- gas-phase dissociative electron attachment e⁻ + Hf(CH2Ph)Cl3 → Hf(CH2Ph)Cl2 + Cl⁻: B2GP-PLYP-D3(BJ)//ωB97X-D3(BJ) (remark: not checked against measurements) thermochemical threshold energy at 0 K 1.64 eV
- orthorhombic antipolar ZrO2 (space group No. 61, Pbca) containing strontium on 3.12% of its cation sites and charge-balancing oxygen vacancies on 1.56% of its O sites, clamped to the polar phase's (111) plane at 0% biaxial strain, in its own lowest orientation, one quasi-random Zr31SrO63 cell: r2SCAN meta-GGA (remark: not checked against measurements) energy relative to the polar Pca21 film -9.2 meV per formula unit
- amorphous MoO3 surface bearing 4.1 OH groups per square nanometer, a model of the native oxide on Mo metal, tetrakis(dimethylamido)hafnium adsorbed on a full inhibitor layer of acetic acid (bound by AcOH + OH* → C2H3O2* + H2O; 4.1 per nm²), less one molecule per cell,, 1.46 nm² cell: transition-state theory on optB88-vdW//r2SCAN+rVV10 (remark: not checked against measurements; a structure isn't fully relaxed; its electronic state is in doubt; one patch of a glass that a learned potential made; the reference layer relaxed to a lower form; with estimated vibrations) Arrhenius activation energy of molecular desorption (250 °C) 1.66 eV, log10 of the rate constant of molecular desorption in s⁻¹ (150 °C) 0.7, log10 of the rate constant of molecular desorption in s⁻¹ (250 °C) 4.5, log10 of the rate constant of molecular desorption in s⁻¹ (350 °C) 7.0
- In2AgNa3 [Fd-3m], r2SCAN structure: r2SCAN meta-GGA mean Fermi velocity 4.35 ×10⁵ m/s
- Cl-covered Al(100) at a coverage of 18.9 Cl atoms/nm², starting from the clean surface, 1.27 nm² cell: r2SCAN+rVV10 (remark: a rebuilt layer, which a real surface needn't reach; from a provisional projection) mean ICOHP of the intact back bonds to Al before the modification (lifted surface Al bonded to 3 Cl of the added atoms) -2.58 eV, mean ICOHP of the intact back bonds to Al after the modification (lifted surface Al bonded to 3 Cl of the added atoms) -2.71 eV
- MgO (magnesia), germanium-on-magnesium substitution, charge +2, no free-carrier scattering, 1e20 defects/cm³: r2SCAN + T-matrix and Boltzmann transport (remark: this method missed its lab check on dopants that give free carriers; the defect's scattering is probably a little low) lattice thermal conductivity at 300 K (free paths limited by boundaries to 20 nm) 16.6 W/(m K), lattice thermal conductivity at 300 K (free paths limited by boundaries to 100 nm) 25.7 W/(m K), lattice thermal conductivity at 300 K (free paths limited by boundaries to 1000 nm) 34.3 W/(m K)
- gaseous Ag(hfac)(NMe3), hfac: hexafluoroacetylacetonato: PBE0-D3(BJ) dipole moment 8.33 D, HOMO energy -6.70 eV, calculated HOMO-LUMO gap 4.94 eV, zero-point energy 497.4 kJ/mol, standard entropy at 298 K 620 J/(mol K), harmonic wavenumber of the strongest infrared band 1725 cm-1
- gaseous InMe3(thf), name: trimethyl(tetrahydrofuran)indium: ωB97M-V//ωB97X-D3(BJ) (remark: the ion is at best metastable) In 5p share of the extra electron's orbital in the fragmented anion 57 %, In 5s share of the extra electron's orbital in the fragmented anion 18 %, C 2p share of the extra electron's orbital in the fragmented anion 9 %, H 1s share of the extra electron's orbital in the fragmented anion 6 %, share of the extra electron's orbital in the fragmented anion that lies outside the free atoms' occupied shells 6 %, root-mean-square radius of the extra electron's orbital in the fragmented anion 2.3 Å
- amorphous InGaZnO4, Zn atom (with a share of the trapped electrons; neighbours O at 1.97, 2.04 and 2.12 Å; nearest metal Ga at 2.42 Å; 1.68 Å from the defect) at an O vacancy (charge 0; the missing O was bonded to 1 In, 1 Ga and 1 Zn; nearest metals Zn at 1.7 Å, Ga at 1.7 Å, In at 2.5 Å, Ga at 2.6 Å and In at 2.9 Å): LAK ΔSCF on r2SCAN geometries (remark: not checked against measurements; a learned potential made the glass; includes a lasting rearrangement of the glass) core-level Zn 2p binding-energy shift (relative to its element's mean in the defect-free film) -0.31 eV
- the gas-phase reaction B(NEt2)3 → BH(NEt2)2 + EtN=CHMe: CCSD(T)//PBE0-D3(BJ) (remark: not checked against measurements) reaction enthalpy at 298 K 131.4 kJ/mol
- adsorbate-free Mo(110), Cl atom (bonded to Si, and to Mo of the surface; one of 2 alike) of intact adsorbed Si(nPr)Cl3, coverage 0.89 per nm²: r2SCAN ΔSCF on r2SCAN+rVV10 geometries (remark: not checked against measurements; at best metastable, as a reacted form is lower) core-level Cl 2p3/2 binding-energy shift (relative to Cl bonded to Si in gaseous Si(nPr)Cl3, after adding the adsorbate-free surface's work function) -0.85 eV, initial-state part of the Cl 2p3/2 shift (relative to Cl bonded to Si in gaseous Si(nPr)Cl3, after adding the adsorbate-free surface's work function) 1.68 eV, final-state (screening) part of the Cl 2p3/2 shift (relative to Cl bonded to Si in gaseous Si(nPr)Cl3, after adding the adsorbate-free surface's work function) -2.53 eV
- amorphous oxide with a metal composition of In:Ga:Zn = 3:1:2, Ga atom (bonded to 5 O at 1.80 to 1.99 Å), defect-free, quenched sample 6: LAK on r2SCAN geometries (remark: such values missed their lab check; a learned potential made the glass) quadrupole coupling C_Q of ⁷¹Ga -6.5 MHz
- clean copper (111) surface, reaction Hf(NMe2)4 → C8H23HfN4* + H* (by C-H scission; Hf(NMe2)4 = tetrakis(dimethylamido)hafnium) at a full inhibitor layer of pyridine (bound by pyridine → C5H4N* + ½ H2; 4.7 per nm²), less one molecule per cell,, 1.48 nm² cell: rev-vdW-DF2//r2SCAN+rVV10 (remark: not checked against measurements; from a constrained structure, not a true saddle) transition-state energy (relative to the separated reactants) 0.65 eV, activation barrier (from the adsorbed state) 1.42 eV
- gaseous CrO3, name: chromium trioxide: ωB97X-D3(BJ) Cr-O distance (center to ligand) 1.560 Å, O-Cr-O angle 117 degrees
- Ge (Fd-3m) with Bi on 0.463% of the Ge sites (2.0×10²⁰ cm⁻³), periodic array of neutral dopants, at the undoped r2SCAN lattice, no spin-orbit coupling, conduction band edge taken at L: r2SCAN meta-GGA (remark: the same calculation in HSE06 missed its lab check; the sampled k-points may miss some valleys) rise of the absorption edge (undoped host with as many electrons in jellium) 0.298 eV, optical effective mass (undoped host with as many electrons in jellium) 0.135 m_e, unscreened plasma energy (undoped host with as many electrons in jellium) 1.44 eV
- ZnO (zinc(II) oxide) [P63mc], I2 stacking fault on (0001), repeated every 47 Å: TASK on r2SCAN geometries (remark: not checked against measurements) calculated band gap narrowing 0.076 eV, valence band edge relative to the perfect crystal's 0.041 eV, conduction band edge relative to the perfect crystal's -0.036 eV
- H interstitial in amorphous In-Ga-Zn-O (In:Ga:Zn = 1:1:2), mean over samples: HSE06 + transition-state theory with r2SCAN prefactors (remark: a learned potential made the glass; the activation energy is too high, to judge by measurements) log10 of the defect's diffusivity in cm²/s (at 100 °C, Fermi level at the conduction band minimum, with trapping at charge -1) -17.9, log10 of the defect's diffusivity in cm²/s (at 200 °C, Fermi level at the conduction band minimum, with trapping at charge -1) -14.4, log10 of the defect's diffusivity in cm²/s (at 300 °C, Fermi level at the conduction band minimum, with trapping at charge -1) -12.2, log10 of the defect's diffusivity in cm²/s (at 400 °C, Fermi level at the conduction band minimum, with trapping at charge -1) -10.7
- Ru(cyclo[C(CHCH3)CHCHCHCHCH]) adsorbed on Ru(0001): rev-vdW-DF2 shortest bond from adsorbate Ru to surface Ru 2.37 Å, shortest bond from adsorbate C to surface Ru 2.16 Å, Ru-C bond length within the adsorbate 2.10 Å, longest C-C bond length within the adsorbate 1.52 Å
- NiYP [P63/mmc], r2SCAN structure: LAK mean Fermi velocity 4.53 ×10⁵ m/s
- one Mg atom on free-standing pristine monolayer GaSe, where it lands, in a periodic sheet of 64 atoms: HSE06+rVV10 on r2SCAN+rVV10 geometries highest filled level relative to the vacuum (on the atom's side) -4.84 eV, lowest empty level relative to the vacuum (on the atom's side) -3.35 eV
- monoclinic (P21/c) ZrO2 with Ga on 6.25% of the cation sites and Ta on 6.25% of the cation sites, stress-free, one quasi-random Zr28Ga2Ta2O64 cell: DFT-LDA (remark: not checked against measurements) shortest edge of the pseudocubic cell 5.063 Å, middle edge of the pseudocubic cell 5.139 Å, longest edge of the pseudocubic cell 5.241 Å
- fluorinated (110)-oriented rutile SnO2 with a surface fluorine concentration of 9.3 atoms nm⁻², reaction SnH2* + 2 F* → Sn vacancy + SnH2F2(g) at a top Sn atom (originally bonded to 5 O and 1 F), 1.29 nm² cell: rev-vdW-DF2//r2SCAN+rVV10 (remark: not checked against measurements; a state may be metastable; sensitive to the slab's thickness) desorption energy of the etch product 2.55 eV
- Al(N(CH3)2)F* decomposition to Al(N(CH3)2)* + F* on the aluminum-terminated (110) surface of Al3Ta: RPBE//rev-vdW-DF2 (remark: this method puts whole depositions too far uphill) reaction energy (each species adsorbed separately) 0.83 eV
- monoclinic gallia, nitrogen–vacancy complex (N_O–V_O), in its lowest form at each charge: HSE06 hybrid DFT (remark: the supercell may bias an open shell's anisotropy; not checked against measurements) lowest principal value of the elastic dipole (positive if it expands the crystal) (charge +2, Fermi level at the valence band top) 5.8 eV, middle principal value of the elastic dipole (positive if it expands the crystal) (charge +2, Fermi level at the valence band top) 8.6 eV, highest principal value of the elastic dipole (positive if it expands the crystal) (charge +2, Fermi level at the valence band top) 9.9 eV
- HfSi2 (hafnium disilicide) [Cmcm], brittle cleavage parallel to the (001) crystallographic plane, C49 structure, axes c < a < b, cut between atomic planes 1.82 Å apart, with Hf and Si outermost on both sides: r2SCAN+rVV10 on r2SCAN geometries (remark: not checked against measurements) relaxed work of separation (both faces together, in the 1×1 cell) 3.49 J/m², rigid work of separation (both faces together, unrelaxed) 3.91 J/m², peak traction (in rigid separation, estimated at r2SCAN's peak opening) 32.2 GPa
- adsorbed CO on the (110) surface of tungsten, 1.14 nm² cell: rev-vdW-DF2 (remark: a forced packing, past saturation; lies above a mixture of thinner and denser layers in rev-vdW-DF2) mean adsorption energy per adsorbate (negative if bound) (15.8 per nm²) -1.38 eV
- isolated Si⁰–Ge⁰ atom pair, lowest electronic state found, positive if the Ge end is positive: scalar-relativistic r2SCAN dipole moment (0.5 Å apart) 1.57 D, dipole moment (0.6 Å apart) 0.79 D, dipole moment (0.7 Å apart) 0.32 D, dipole moment (0.8 Å apart) 0.12 D, dipole moment (0.9 Å apart) -0.01 D, dipole moment (1 Å apart) -0.07 D
- Y3Ni7B2 [P63/mmc], r2SCAN structure: LAK + Boltzmann transport with a constant relaxation time (remark: the same calculation in r2SCAN missed its lab check on Hall coefficients for a constant mean free path) ordinary weak-field Hall coefficient at 295 K (negative if electron-like) (field along a) -3.06 ×10⁻¹⁰ m³/C, ordinary weak-field Hall coefficient at 295 K (negative if electron-like) (field along c) -3.09 ×10⁻¹⁰ m³/C, ordinary weak-field Hall coefficient at 295 K (negative if electron-like) (averaged over directions) -3.07 ×10⁻¹⁰ m³/C
- surface reaction MoO2(NH3)Br(ads) → MoO2(HBr)(NH2)(ads) on Mo/N-terminated β-Mo2N(001): rev-vdW-DF2 (remark: this method missed its lab check; only an estimate, as no saddle converged) activation barrier from the adsorbed reactant 3.97 eV
- bare Co(0001), C atom (bonded to O and Mo, and to 2 Co of the surface) of intact adsorbed Mo(CO)6, coverage 1.19 per nm²: r2SCAN ΔSCF on r2SCAN+rVV10 geometries (remark: not checked against measurements; at best metastable, as a reacted form is lower) core-level C 1s binding-energy shift (relative to C bonded to O and Mo in gaseous hexacarbonylmolybdenum, after adding the adsorbate-free surface's work function) -2.75 eV, initial-state part of the C 1s shift (relative to C bonded to O and Mo in gaseous hexacarbonylmolybdenum, after adding the adsorbate-free surface's work function) 0.32 eV, final-state (screening) part of the C 1s shift (relative to C bonded to O and Mo in gaseous hexacarbonylmolybdenum, after adding the adsorbate-free surface's work function) -3.07 eV
- Cl substituting for Si at the Σ11 (113)[1-10] symmetric tilt grain boundary in fluorite CoSi2, one solute atom per 0.94 nm²: r2SCAN meta-GGA (remark: not checked against measurements; may not be fully relaxed; the host has moments that may be an artifact; the fracture surfaces are metastable) Rice-Wang change in the work of separation per solute atom (negative if embrittling) (solute left where the cleavage finds it) -3.41 eV, change in the work of separation per area (solute left where the cleavage finds it) -0.58 J/m², free-surface segregation energy from a substitutional site in bulk CoSi2 (negative if bound) (solute left where the cleavage finds it) -4.66 eV
- gas-phase reaction NbF5(thf) → NbF5 + THF, thf: tetrahydrofuran: a collision-limit estimate on ωB97M-V//PBE0-D3(BJ) (remark: not checked against measurements) log10 of an upper bound on the high-pressure rate constant in s⁻¹ (200 °C) 5.9, log10 of an upper bound on the high-pressure rate constant in s⁻¹ (300 °C) 8.1, log10 of an upper bound on the high-pressure rate constant in s⁻¹ (400 °C) 9.6